HSE06 run on NaScPb intermetallic [Pnma] finished: computed bandgap energy = 0.86 eV
the learned potential PET-MAD, at its own relaxed structure and not DFT's run on BBeC [P-3m1] finished: MLIP-relaxed volume = 6.50 A^3/atom, MLFF-predicted E_form after MLFF relaxation = 0.054 eV/atom, energy relative to competing phases from a machine-learning potential at its own optimized geometries = 249 meV/atom
HSEsol run on CdS5Si2 [C2] finished: V/N = 21.8 A^3/atom
r²SCAN+rVV10 run on FeVO3 (iron vanadium oxide) [R-3] finished: net spin moment = 0.60 μB/atom; vs experimental value: FeVO3 (phase not stated): saturation moment per atom 0.03 μB (4.2 K, at 11 kG, weak net moment, vibrating coil magnetometer)
r²SCAN+rVV10 run on NiAs-type chromium(II) selenide finished: computed bandgap energy = 0.00 eV
r²SCAN0 run on AlPO4 (aluminum phosphate) [Cc] finished: computed bandgap energy = 8.83 eV; vs experimental value: AlPO4 (phase not stated): optical gap 8.1 eV
a learned potential, harmonic, on a structure that the potential relaxed and DFT didn't run on Na7S13Sb6 [R-3] finished: minimum optical mode frequency at Γ from a machine-learning force field (MLFF, imaginary modes negative) = 48 cm⁻¹, maximum phonon frequency at Γ from a machine-learned interatomic potential (no NAC) = 290 cm⁻¹, MLIP-predicted frequency of the softest cell-doubling mode (negative for an unstable mode) = -47 cm⁻¹, largest imaginary phonon frequency from a machine-learning potential (given as negative, 0 if none) = -47 cm⁻¹, highest phonon wavenumber calculated with a machine-learning force field = 299 cm⁻¹
HSE06 run on NaCrF3 [Cc] finished: computed bandgap energy = 3.31 eV
HSE06 run on SrCeN2 (strontium cerium nitride) [R-3m] finished: computed direct gap E_g^dir = 2.12 eV
r²SCAN+rVV10 run on Bi3Br2O4Tl [P4/mmm] finished: V/N = 20.4 A^3/atom
PBE run on BaCuSb2 (barium copper antimonide) [I4/mmm] finished: formation energy = -0.53 eV/atom
r2SCAN run on Th2ReC3 (thorium rhenium carbide) [Immm] finished: crystal density = 11.76 g/cm^3, energy of cohesion = 7.32 eV/atom, density of states at the Fermi level = 0.55 per eV per atom